[GGA-PBEsol] YRhGa (space group Pnma, No. 62): mean density of states in a window of roughly ±0.4 eV centred on EF = 0.597 states/eV per atom